Computed values

## W2MoReS8 (space group P3m1), +2.4% uniaxial strain along [11-20]
PBE+D3(BJ) results
mean atomic volume: 17.5 Å³ per atom

## CsRbYTlCl6 (space group F-43m)
PET-MAD-S 1.6 (machine-learned potential) results
remark: without LO-TO splitting
maximum zone-center phonon frequency (no LO-TO splitting): 287 1/cm

## Zr5CN4 (space group C2/m), +2% biaxial strain in the (001) plane
DFT (PBEsol) results
density of states N(E) averaged over approximately EF ± 0.2 eV: 0.303 states/eV per atom
strain energy: 15.58 meV/atom
mean biaxial stress (tension positive): 10.21 GPa

## ordered Sn0.3Ge0.6Si0.1 (space group R3m)
GFN1-xTB (tight binding) results
remark: without LO-TO splitting
maximum zone-center phonon frequency (no LO-TO splitting): 363 1/cm

## AlBAs2 (space group P3m1)
rVV10 results
remark: doubtful
unit-cell parameter c: 12.89 Å

## Au2CuSn3 (space group R-3c), at 1.5 GPa
DFT (PBEsol) results
remark: doubtful: the average over energy may be far from the value at the Fermi level itself, and can even change the other way
density of states N(E) averaged over approximately EF ± 0.4 eV: 0.344 states/eV per atom

## ordered ZnS0.5Se0.5 (space group P3m1), +1.6% biaxial strain in the (0001) plane, other dimensions held
HSE06 hybrid DFT results
theoretical energy gap: 2.56 eV

## ordered Mg0.75Zn0.25O (space group R3m), +2% biaxial strain in the (0001) plane
DFT (PBE) results
strain energy: 8.127 meV/atom
mean biaxial stress (tension positive): 6.693 GPa

## WO3 (space group Pm-3m), -1% biaxial strain in the (110) plane
DFT (PBE) results
remark: doubtful
lowest optical phonon frequency at Γ (imaginary shown as negative): -279.6 1/cm

## LiNiRhO4 (space group Imma)
PBE+U results
unit-cell edge length a: 5.867 Å
lattice constant b: 6.047 Å
unit-cell parameter c: 8.517 Å

## MnP-type platinum monogermanide, -2% uniaxial strain along [010]
DFT (PBE) results
longest Pt bond length in the first coordination shell: 3.024 Å
mean transverse strain ε_trans: 0.769 %

## niobium(IV) oxide (space group C2/m)
AM05 results
density of states N(E) averaged over approximately EF ± 0.4 eV: 0.308 states/eV per atom